Computed values

Crystal	Symmetry	Functional	K0 [GPa]
ZnNiZr2	P4/mmm	HSE06	125
Ge4SSe2Te	Cmmm	PET-OMat-S (machine-learned potential)	54